Computed values

DFT-LDA run on VGeO₄ [I-4, No. 82], -3% [001] uniaxial strain, lateral dimensions fixed finished: magnetization M = 0.2 μB/atom
DFT (PBEsol) run on TiCr₃N₄ [Pm-3m, No. 221] (remark: not the ground state) finished: magnetization M = 0.9 μB/atom
PBEsol+SOC run on MnNiO₂ [Cmmm, No. 65] finished: magnetization M = 1.1 μB/atom
v2-sregTM run on tetragonal diiron boride, under 16 GPa finished: magnetization M = 1.3 μB/atom [experiment: Fe2B (CuAl2 type, I4/mcm) at ambient pressure: saturation moment per atom 1.27 μB]
DFT (PBEsol) run on Mn₃ZnC [Pm-3m, No. 221], (110) in-plane biaxial strain of -2.4% finished: magnetization M = 1.0 μB/atom [experiment: unstrained Mn3ZnC (perovskite, Pm-3m): saturation moment per atom 0.948 μB (ferromagnetic, per Mn atom)]
HSE12s run on Rh2Co3Ni [C2/m], +2% uniaxial strain along [001] (remark: doubtful: the cell isn't fully relaxed) finished: magnetization M = 1.7 μB/atom
TM run on Ba₂MnZn₂As₂O₂ [I4/mmm, No. 139], (001)-plane biaxial strain: +1%, cell clamped out of plane finished: magnetization M = 0.5 μB/atom
TASK run on nickel(II) tungstate (NiWO₄) [P2/c, No. 13], (001) in-plane biaxial strain of +1% (remark: not the ground state) finished: magnetization M = 0.3 μB/atom
HSE12s run on CoNiZnSn [F-43m, No. 216] finished: magnetization M = 0.5 μB/atom
DFT (PBEsol) run on Ni5Si [C2/m] finished: magnetization M = 0.1 μB/atom
r2SCANh run on Sr₂MnZnO₂Se₂ [Cm, No. 8], constrained to the Sr₂MnZnO₂S₂ lattice finished: magnetization M = 0.0 μB/atom
rVV10 run on Sn₂MoS₂Se₄ [P-3m1, No. 164] (remark: doubtful: two programs disagree under rVV10) finished: magnetization M = 0.2 μB/atom
AM05 run on PdPtNi₈ [P4/m, No. 83] finished: magnetization M = 0.6 μB/atom
LDA+U+SOC run on K₂MoOF₅ [I4mm, No. 107] finished: magnetization M = 0.1 μB/atom
DFT (r2SCAN) run on ZrIrCoAl [F-43m], +2.4% biaxial strain in the (001) plane finished: magnetization M = 0.2 μB/atom
PBEsol+SOC run on WCu₂Ni [P4/mmm, No. 123], constrained to the WRu₂Ni lattice finished: magnetization M = 0.5 μB/atom